[rev-vdW-DF2] a bilayer of MoSSe (S-Mo-Se from the bottom) on MoSSe (Se-Mo-S from the bottom) in AbA AbA stacking, under a vertical pressure of 4 GPa, sites lettered from the bottom, anions in capitals (remark: not checked against measurements; sensitive to the choice of valence shells): stacking energy (enthalpy) relative to AbA BcB = 215.88 meV per unit cell, van der Waals gap (distance between facing atomic planes) = 3.260 Å
[r²SCAN+rVV10] bilayer of WSSe (Se-W-S from the bottom) on WSSe (S-W-Se from the bottom) with its upper layer shifted 5/12 of the cell's long diagonal from AbA AbA stacking, under a vertical pressure of 4 GPa, sites lettered from the bottom, anions in capitals, AbA BcB is at 1/3 (remark: not checked against measurements): stacking energy (enthalpy) relative to AbA BcB = 18.95 meV per unit cell, van der Waals gap (distance between facing atomic planes) = 3.020 Å, electrostatic potential jump from the vacuum below to the vacuum above = -50.3 mV